Simulation summary

compound	space group	functional	lowest optical vibration at Γ [cm⁻¹]
Li$_2$MnSnSe$_4$	I-4, #82	r²SCAN	65
Ba3Fe3SbSi2O14	P321	r2SCAN+U	65
Ca$_2$FeNbO$_6$	P2$_1$/c, #14	r²SCAN	105
Li$_5$Fe$_3$As$_2$O$_{10}$	P1, #1	r2SCAN+U	102